DFT results

crystal & system & theory & remark & result \\
\hline
methylated amorphous SiO2 with 2.8 Si-CH3/nm² and 1.4 OH/nm² (model of SiOCH) & NH3 adsorbed on a full inhibitor layer of acetic acid (bound by AcOH + OH* → C2H3O2* + H2O; 0.7 per nm²), 1.45 nm² of surface per supercell & optB88-vdW//r2SCAN+rVV10 & r2SCAN+rVV10 missed its lab check on layers' densities and losses; one patch of a glass that a learned potential made; the slab may have a lower form & molecular adsorption energy (negative if bound) -0.39 eV \\
a free-standing (001) film of 8 cation layers cut from polar orthorhombic (Pca21) HfO2 & polar axis c, with 2 H2O taken up on each face per 26 Å² cell, faces named by its polarization as cut & r2SCAN on r2SCAN+rVV10 geometries & not checked against measurements; the film left that phase as it relaxed, and what it became depends on the search & surface excess energy per unit area relative to the parent crystal and gaseous H2O at 0 K, averaged over both sides -0.212 J/m^2; total energy referenced to the bulk monoclinic (P21/c) crystal and isolated H2O molecules at T = 0 K 18.3 meV per cation \\
reaction Ru(acac)2* + O* → Ru(acac)* + CH3C(O)2CHC(CH3)O* on Ru(0001) & acac: acetylacetonate & RPBE//rev-vdW-DF2 & this method puts whole depositions too far uphill & ΔrE for separately adsorbed species -0.04 eV \\
hydroxylated α-Al2O3(0001) (15.3 bridging OH/nm²) & band of the bend of CH bonded to two C and Hf (the 7th highest in wavenumber of 8 such; one mode per cell) at the reacting site after the step O-H* + Hf(MeCp)2Me(OMe) → O-Hf(MeCp)2(OMe)* + CH4, computational cell 1.4 nm² in area & r2SCAN+rVV10 & not checked against measurements; the product may have lower forms & infrared intensity I⊥ (per cell, field perpendicular to the surface plane) 11 km/mol \\
a free-standing (110) film of 8 cation layers cut from polar orthorhombic (Pca21) ZrO2 & polar axis c, with 3 HF taken up on each face per 37 Å² cell & r2SCAN on r2SCAN+rVV10 geometries & not checked against measurements; sensitive to the arrangement of H & magnitude of the vacuum-level step across the film 0.00 eV \\
otherwise clean Si0.5Ge0.5(001)(2×1) of an unrelaxed epilayer lattice-locked to silicon, −2.0% biaxial strain & reaction H* + H* → H2(g) (recombinative desorption) at the two atoms of one dimer (Ge-H and Ge-H), slab model with a 2.36 nm² lateral cell & RPBE//r2SCAN+rVV10 & r2SCAN+rVV10 missed its lab check on barriers; a higher saddle may lie on the way; one random arrangement of the alloy; other bonds change too; the surface rearranged as it relaxed & energy barrier 1.76 eV; Ea,rev (from adsorbed products) 1.07 eV \\
a-InGaZnO4 functionalized with OH at 6.9 groups/nm² & O atom (in C6H17N2OZr; bonded to H and Zr, and to Zn of the surface; accepting an H bond from O, donating an H bond to O) of the adsorbed product of the step O-Zr(NEtMe)3* + H2O → O-Zr(NEtMe)2(OH)* + HNEtMe (earlier: Zr(NEtMe)4 binds at O-H and loses NEtMe as HNEtMe), surface concentration Γ = 0.86 nm⁻² & PBEsol ΔSCF on r2SCAN+rVV10 geometries & not checked against measurements; one small patch, and a learned potential made the glass; the surface is metastable, as it has a lower form; the product may have lower forms & XPS chemical shift of O 1s vs. O bonded to 2 H in H2O(g) -4.06 eV \\
diamond cubic elemental silicon & nickel at an interstitial site paired with a substitutional sulfur atom (Ni_{i}–S_{Si}), total magnetic moment 0 μB for q = +2 and 1 μB for q = +1 & HISS & such barriers missed their lab check, and real ones can be far lower & Eb,p (classical, CC diagram, q = +1 before capture) 0.09 eV; Marcus activation energy for hole capture by the defect in charge state +1 0.24 eV \\
amorphous In-Ga-Zn oxide (In:Ga:Zn = 4:1:1) & O atom (bonded to 2 In and 1 Zn; 2.89 Å from the defect) at an O vacancy (charge +2; the missing O was bonded to 3 In and 1 Zn; nearest metals In at 2.4 Å, In at 2.4 Å, In at 2.5 Å, Zn at 2.5 Å and Zn at 3.2 Å) & DFT (r2SCAN) & not checked against measurements; a learned potential made the glass; without the cell's charged background, about 0.2 eV higher per unit of positive charge; with the core hole its sign may differ & initial-state contribution to the O 1s binding energy shift from the average over O atoms in the defect-free film 0.22 eV; defect-induced initial-state shift in the O 1s binding energy of the same atom 0.34 eV \\
N2O on Ni(111) & - & detailed balance with unit sticking on r2SCAN+rVV10//rev-vdW-DF2 & the same calculation in rev-vdW-DF2 missed its lab check on binding energies & base-10 logarithm of the desorption rate constant in s⁻¹ at 200 °C 6.4; base-10 logarithm of the desorption rate constant in s⁻¹ at 300 °C 8.2; base-10 logarithm of the desorption rate constant in s⁻¹ at 400 °C 9.4 \\
dissociation of adsorbed CH3CHCH into CH3CHC* and H* on Al-terminated θ-CuAl2(001) & - & harmonic transition-state theory on r2SCAN+rVV10//rev-vdW-DF2 & the same calculation in rev-vdW-DF2 missed its lab check on barriers & log10 of the forward rate constant in s⁻¹ at 200 °C 1.4; log10 of the forward rate constant in s⁻¹ at 300 °C 3.6; log10 of the forward rate constant in s⁻¹ at 400 °C 5.1; log10 of the reverse rate constant in s⁻¹ at 300 °C, per site at unit coverages 8.8 \\
rupture of the Si–O bond of Si(OH)F2-OSiH3 (a molecular model of SiO2) by H2PO4⁻-assisted water attack in aqueous medium & 1 M etchant, 3 more waters treated explicitly, associative channel & ωB97M-V/SMD//B3LYP-D4 & this method missed its lab check & Gibbs free energy change at 25 °C on going from the separated reactants to transition state 4 (breaking of the Si-O bond) 35.7 kJ/mol; relative Gibbs energy of the post-reaction complex (25 °C, separated reactants as zero) 8.8 kJ/mol \\
β-Si3N4(0001) with 6.0 OH and 6.0 NH per nm², carrying the product of O-H* + MoO2(acac)2 → O-MoO2(acac)* + Hacac & reaction MoO2(acac)* + H2 → MoHO(OH)(acac)*, 1.50 nm² supercell, gas pressure 10 Pa & transition-state theory on HSE06-D3(BJ)//r2SCAN+rVV10 & not checked against measurements; the slab has a lower form; with estimated vibrations & log10 of the rate constant from the adsorbed state in s⁻¹ at 250 °C -5.6 \\
a free-standing (110) film of 8 cation layers cut from cubic (fluorite, Fm-3m) CeO2 & with 4 H2O taken up on each face per 42 Å² cell & r2SCAN+rVV10 & not checked against measurements & average Bader charge per cation in cation layer 1 from each surface, both sides averaged 2.44 e; average Bader charge per cation in cation layer 2 from each surface, both sides averaged 2.39 e; average Bader charge per cation in cation layer 3 from each surface, both sides averaged 2.39 e; average Bader charge per cation in cation layer 4 from each surface, both sides averaged 2.38 e \\
amorphous In-Ga-Zn-O (In:Ga:Zn = 5:1:3) & O atom (bonded to 1 Ga and 2 Zn at 1.81 to 1.93 Å), quenched sample no. 2, free of defects & DFT (r2SCAN) & such values missed their lab check; a learned potential made the glass & ¹⁷O QCC (C_Q) 3.31 MHz; EFG tensor asymmetry 0.64 \\
Mo(C6H6) on O-precovered Mo(110) (8.0 O/nm²) & slab area 1.12 × 10⁻¹⁴ cm² per cell & RPBE//rev-vdW-DF2 & the same calculation in rev-vdW-DF2 missed its lab check on clean surfaces & energy of formation from Mo(s), CH4(g) and H2(g) 7.60 eV \\